Computed values

crystal	symmetry	functional	formation energy [eV/atom]
La2Al3Ge4	Cmce	DFT (r2SCAN)	-0.54